{"compound": "NbMn2", "space_group": "Fd-3m", "system": "(100)-oriented surface", "method": "r2SCAN+rVV10", "surface energy γ [J m-2]": 2.8}